Simulation summary

BiF3 (bismuth(III) fluoride) in Fm-3m, started as Fm-3m by PBE+D3(BJ) -> enthalpy of formation -2.3 eV per atom; vs experiment: formation enthalpy = -904 kJ/mol (cubic)
GaSc6AlN8 in Pmm2 by DFT (PBE) -> enthalpy of formation -1.5 eV per atom
SnCd3Se2Te2 in P4mm by rev-vdW-DF2 -> V/N 27 Å^3/atom
ilmenite-type MnGeO3 in R-3, +1% uniaxial strain along [0001] by rigid-ion Morse (force field) -> elastic strain energy 0.763 meV/atom, uniaxial stress (tension positive) 2.313 GPa
GdScO3 (gadolinium scandium oxide) in P3m1 by DFT (PBE) -> net magnetic moment μ 1.4 Bohr magnetons per atom
quartz-type germanium oxide by DFT (PBE) (remark: doubtful: it includes the strain energy of another functional's geometry) -> enthalpy of formation -1.6 eV per atom; vs experiment: formation enthalpy = -551 kJ/mol (hexagonal, 298 K)
Ba4Bi2PN in Amm2 by DFT (PBEsol) -> enthalpy of formation -0.8 eV per atom
HfZrTiN3 in P3m1, +1.5% biaxial strain in the (0001) plane by revPBE (remark: doubtful: the k-mesh, or the interpolation on it, may be too coarse) -> DOS near EF (about ±0.2 eV) 0.350 states/eV per atom
ordered PbS0.5Se0.25Te0.25 in Cmmm, -2% uniaxial strain along [010] by DFT (PBEsol) -> a 8.635 angstrom, unit-cell parameter b 11.96 angstrom, lattice constant c 4.320 angstrom, ρ 8.181 g cm⁻³, avg. NN distance rNN 2.975 angstrom, distance from selenium to the closest atom in its first coordination shell 2.926 angstrom
Nb4TaN5 in P-6m2, +2% uniaxial strain along [0001] by PET-OMAD-S (machine-learned potential) -> elastic strain energy 8.379 meV/atom, uniaxial stress (tension positive) 12.32 GPa
CaY2Ge2 in P4/mbm by PET-OMat-S (machine-learned potential) (remark: without LO-TO splitting) -> ω_max(Γ) 218 1/cm
HgSbSe2 in R-3m by PET-OMat-S (machine-learned potential) -> enthalpy of formation -0.1 eV per atom
GaAlNSb in P3m1 by DFT (PBEsol) -> V/N 18 Å^3/atom
ordered Sn0.3Si0.7 in R3m by PET-OMat-S (machine-learned potential) -> enthalpy of formation 0.2 eV per atom
Ba3MgNb2O9 in P-3m1, -2.4% uniaxial strain along [0001] by DFT (r2SCAN) -> calculated electronic band gap 3.2 eV
ZrSSe, nanosheet, +3% biaxial strain in its plane by GFN1-xTB (tight binding) -> lowest zone-centre optic mode frequency (negative when imaginary) 106.4 1/cm
Na2NiCl4 in I41/amd, +1.5% biaxial strain in the (001) plane by DFT (PBEsol) -> calculated electronic band gap 0.0 eV
NbV3C2N2 in Pmm2 by DFT (r2SCAN) -> DOS near EF (about ±0.2 eV) 0.699 states/eV per atom
Pd2GeSi in Pmc21, -1.5% biaxial strain in the (001) plane by PET-OMAD-S (machine-learned potential) -> V/N 15 Å^3/atom
ordered In0.5Al0.5P0.5Sb0.5 in Pmm2, +3% shear strain between [010] and [100] by DFT (PBEsol) -> calculated electronic band gap 0.1 eV
ZnSn3O4 in I4mm by HSEsol (remark: doubtful: the k-points may have missed a band edge, or a crossing of bands) -> calculated direct band gap 2.540 eV
BaFe2HfO6 in R32 by DFT (LDA) -> net magnetic moment μ 0.7 Bohr magnetons per atom
ZrO2 (zirconium oxide) in P42/nmc, -3.6% biaxial strain in the (110) plane, other dimensions held by GW (G0W0@PBE) -> calculated direct band gap 5.402 eV; vs experiment: ZrO2 (tetragonal, P42/nmc): smallest direct gap = 5.87 eV (film, nanostructure, 5 nm layers in Al2O3 nanolaminate, Al2O3 absorption subtracted, optical transmission and reflection)
Ba2ZnWO6 in Fm-3m, -1.2% uniaxial strain along [110] by WC -> elastic strain energy 1.208 meV/atom, uniaxial stress (tension positive) -2.365 GPa
ordered ZnGa0.5In1.5O4 in R-3m by HSE06@PBE -> calculated electronic band gap 3.0 eV
La2FeAlO6 in Fm-3m by DFT (LDA) (remark: doubtful: it includes the strain energy of another functional's geometry) -> enthalpy of formation -3.2 eV per atom
CoMgTi4O8 in F-43m by PET-OMat-S (machine-learned potential) -> Voigt–Reuss–Hill shear modulus 60.14 GPa, aggregate Young's modulus Y (VRH) 158.5 GPa, elastic constant C11 211.3 GPa, elastic constant C12 112.0 GPa, elastic constant C44 68.33 GPa, polycrystalline Poisson's ratio ν (Hill average) 0.318
IrPt3Si4 in Pm, -0.75% biaxial strain in the (001) plane by DFT (PBE) -> V/N 15 Å^3/atom
CaGa5 in F-43m, at 2 GPa by DFT (PBE) -> a 7.814 angstrom, ρ 5.412 g cm⁻³, avg. NN distance rNN 2.913 angstrom, distance from calcium to the closest atom in its first coordination shell 3.241 angstrom, longest Ca bond length in the first coordination shell 3.383 angstrom, (V − V0)/V0 -3.859 %
ordered Mg0.75Zn0.25O in R-3m, +0.5% uniaxial strain along [0001] by DFT (PBE) -> V/N 10 Å^3/atom
ordered Sn0.25Ge0.75 in P-4m2, +2% biaxial strain in the (100) plane by DFT (r2SCAN) -> V/N 27 Å^3/atom
CaAl2ZrO6 in P4/mmm, on the lattice of SrAl2ZrO6 by GW (G0W0@PBE) -> calculated direct band gap 3.914 eV